{"formula": "bare NiAl(110) surface", "case": "reaction BuSH → SBu* + H* (by S-H scission; BuSH = butanethiol), in-plane cell area 0.92 nm²", "xc": "r2SCAN+rVV10", "remark": "an unconfirmed saddle", "partial charge of the reacting Ni atom at the transition state from Bader analysis [e]": -1.44, "partial charge of the reacting Al atom at the transition state from Bader analysis [e]": 1.75, "partial charge of the reacting S atom at the transition state from Bader analysis [e]": -0.34, "partial charge of the reacting H atom at the transition state from Bader analysis [e]": 0.02}